{"formula": "Sn2Ge4SiC", "sg": "Fmm2, orthorhombic", "xc": "r2SCAN meta-GGA", "first-shell C bond distance (max.) [angstrom]": 2.230}
{"formula": "TiSi3C4", "sg": "Amm2, orthorhombic", "case": "-1% biaxial strain in the (001) plane", "xc": "r2SCAN meta-GGA", "first-shell C bond distance (max.) [angstrom]": 2.008, "strain component in the direction normal to (001) [%]": 0.838}
{"formula": "SiC", "sg": "Cmmm, orthorhombic", "case": "at 4 GPa", "xc": "r²SCAN+D3(BJ)", "first-shell C bond distance (max.) [angstrom]": 1.366, "volume change [%]": -3.438}
{"formula": "AgC2N3", "sg": "Pnma", "case": "+2% biaxial strain in the (001) plane", "xc": "r2SCAN meta-GGA", "first-shell C bond distance (max.) [angstrom]": 1.288}
{"formula": "Si3GeC6", "sg": "Cm, monoclinic", "case": "-0.75% biaxial strain in the (100) plane", "xc": "HSE06 hybrid DFT", "first-shell C bond distance (max.) [angstrom]": 1.904, "strain component in the direction normal to (100) [%]": 0.317}
{"formula": "Ge7C", "sg": "Amm2, orthorhombic", "case": "+0.8% biaxial strain in the (001) plane", "xc": "r2SCAN meta-GGA", "first-shell C bond distance (max.) [angstrom]": 2.254, "strain component in the direction normal to (001) [%]": -0.606}
{"formula": "HgCN2", "sg": "P2_1/c, monoclinic", "case": "+1.5% biaxial strain in the (010) plane", "xc": "r²SCAN+rVV10", "first-shell C bond distance (max.) [angstrom]": 1.284, "strain component in the direction normal to (010) [%]": -1.162}
{"formula": "Sn5GeSi3C", "sg": "Cm", "case": "at 1 GPa", "xc": "r2SCAN meta-GGA", "first-shell C bond distance (max.) [angstrom]": 2.356, "volume change [%]": -1.433}
{"formula": "Sn3Si5GeC3", "sg": "Cm, monoclinic", "case": "-3% biaxial strain in the (001) plane", "xc": "r2SCAN meta-GGA", "first-shell C bond distance (max.) [angstrom]": 2.200, "strain component in the direction normal to (001) [%]": 1.090}
{"formula": "CH5NO2", "sg": "Pc, monoclinic", "case": "at 3 GPa", "xc": "r²SCAN+D3(BJ)", "first-shell C bond distance (max.) [angstrom]": 1.105, "volume change [%]": -12.15}
{"formula": "CN", "sg": "Pnnm", "case": "-3% biaxial strain in the (010) plane", "xc": "HSE06 hybrid DFT", "first-shell C bond distance (max.) [angstrom]": 1.586, "strain component in the direction normal to (010) [%]": 1.785}